Task: estimate the PET-OMAD-S+D3(BJ) (machine-learned potential) result for Zn5SSe2Te2 (Imm2).
Answer: min. optical phonon freq. at Γ (imag. as negative) 40.47 cm⁻¹

Q: What does GGA-PBEsol give for Pb2SnTiO6 (Imm2)?
A: The min. optical phonon freq. at Γ (imag. as negative) is -57.39 cm⁻¹, the average high-frequency dielectric constant is 6.626 and the long-wavelength index of refraction (isotropic average) is 2.574.

Task: estimate the GGA-PBE result for TiO2 (titanium dioxide) (P4_2/nmc) (under an applied pressure of 2 GPa).
Answer: min. optical phonon freq. at Γ (imag. as negative) -76.29 cm⁻¹

Task: estimate the CHGNet 0.3.0 (machine-learned potential) result for ZB indium phosphide ((001)-plane biaxial strain: +3%).
Answer: min. optical phonon freq. at Γ (imag. as negative) 184.6 cm⁻¹